Formula & System & Theory & Remark & ¹⁷O quadrupolar coupling constant C_Q [MHz] \\
\hline
a-InGaZnO4 (cooling rate 3 K/ps) & O atom (bonded to 3 In and 1 Zn at 1.95 to 2.32 Å), defect-free, quenched sample 2 & r2SCAN with semicore states & such values missed their lab check; a learned potential made the glass & 1.31 \\